First-principles data

CaV₄O₈ [No. 1], neutral O interstitial, 26-site supercell by r2SCAN → D(E) averaged from about 0.4 eV below to about 0.4 eV above EF 0.270 states/eV per atom, spin polarization ratio near the Fermi energy 97.84 %, net μ_spin per cell 10 μ_B, largest atomic spin magnetic moment 1.318 μ_B
TlCoCl₃ (10-10) surface [No. 194], film 11.7 angstroms in thickness by PBEsol → surface formation energy 0.07 J/m²
pyrochlore La₂Sn₂O₇, Lu on the La site, 1 of 8 replaced by HSE06 → substitution energy E_sub 0.17 eV
Al₅P₂As₂Sb (11-20) surface [No. 160], film 8.0 angstroms in thickness by PBEsol → conduction band minimum below the vacuum level 4.38 eV
ordered Ga₀.₇₅Al₀.₂₅As [No. 4] by r2SCAN → a 6.959 Å, b 6.963 Å, c lattice constant 6.965 Å
ordered Sc₀.₇₅In₀.₂₅N [No. 59] by PBEsol → calculated direct band gap 0.577 eV
Ba2Pt3Zn6 [P-62m], (10-10) surface, 20.3 Å film by PBEsol → D(E) averaged from about 0.2 eV below to about 0.2 eV above EF 0.423 states/eV per atom
La₂YScO₆ [No. 146] by r2SCAN → mh* (harmonic average over directions) 1.549 m₀, G_Hill 48.65 GPa, Hill-averaged Young's modulus 129.9 GPa, alloy formation enthalpy from the R-3 parent compounds LaYO₃ and LaScO₃ 6.525 meV per atom, Poisson's ratio (Voigt–Reuss–Hill average) 0.335, polycrystalline P-wave velocity 5.944 km s⁻¹
UHg2 [P6/mmm], (10-10) surface, 8.8 Å film by WC → magnetization M 1.18 Bohr magnetons per atom
CsAsH₂ (0 1 0) surface [No. 8], film 11.9 angstroms in thickness by WC → ionization energy 3.28 eV
Ba₂LaTaO₆ [No. 148], Re on the Ta site, 1 of 4 replaced by HLE17 → net μ_spin per cell 2 μ_B, largest atomic spin magnetic moment 1.542 μ_B
ScTiSi [No. 129], Ta on the Ti site, 1 of 8 replaced by OFR2 → substitution energy E_sub 0.15 eV
IrCo6Ni5 [Immm] by PET-OMat-S (machine-learned potential) → formation energy per atom 0.01 eV/atom
La₃In₃Ga [No. 2] by r2SCAN+rVV10 → D(E) averaged from about 0.4 eV below to about 0.4 eV above EF 0.769 states/eV per atom
Hf₃TaSe₈ [No. 164], neutral O interstitial defect, 36 atoms per supercell, pure elements as reference by HSE06+D3(BJ) (remark: doubtful: it includes the strain energy of another functional's geometry) → energy of formation -1.50 eV
VWCr2 [P4/mmm], Ta substituting for W, 1 in 8 by r2SCAN → substitution energy E_sub 0.16 eV
Heusler NbCo₂Al, neutral H interstitial defect, 32-site supercell by HSE06 (remark: doubtful: the average over energy may be far from the value at the Fermi level itself, and can even change the other way) → spin polarization ratio near the Fermi energy 37.84 %
LaPt₄CuGa₂ (11-20) surface [No. 166], film 4.2 angstroms in thickness by PBEsol → work function 4.63 eV
ZrTi₂SnS₈ [No. 10], neutral S vacancy (site 3 of 4), 24 atoms per supercell, pure elements as reference by MACE-MPA-0+D3(BJ) (machine-learned potential) → energy of formation 1.81 eV
Ca₃LaZn₈ [No. 143], neutral Ca vacancy (next to 1 Ca, 3 La and 12 Zn), 36-site supercell by r2SCAN → average outward relaxation of the first-neighbor shell around the defect 0.003 Å, maximum atomic displacement in the host lattice 0.623 Å
La2PtAs [Cmcm], (110) surface, 8.1 Å film by PBEsol → work function 2.43 eV
SrMgNiGa [No. 160] by MS-PBEl (remark: doubtful: it includes the strain energy of another functional's geometry) → formation energy per atom -0.21 eV/atom
LiNi₂Si (1 1 0) surface [No. 225], film 9.7 angstroms in thickness by HISS → work function 3.94 eV
A15 V3Au [Pm-3n], Cd substituting for V, 1 in 24 by r2SCAN → substitution energy E_sub 0.94 eV